We ran PET-OMAD-S (machine-learned potential) on the (0001) rhombohedral Sb surface (11.0 Å slab) and found that its E_surf is 0.28 J m-2.

When the (11-20) surface of In2Ga3As5 (space group R3m) (8.3 Å film) is calculated with DFT (PBEsol), the E_vac − E_CBM is 3.97 eV.

When an aluminum substitutional on tin in ScSnSe2I (space group I-4m2) (1/5 substitution) is calculated with vdW-DF-cx (remark: doubtful), the net μ_spin per cell is 0.487 Bohr magnetons and the maximum local spin moment is 0.076 Bohr magnetons.

When the (100) NaMnP surface (space group P4/nmm) (7.5 Å slab) is calculated with DFT (PBE), the average nearest-neighbor distance ⟨dNN⟩ is 2.504 Å, the film thickness (nucleus to nucleus) is 6.143 Å and the minimum nearest-neighbour distance is 2.248 Å.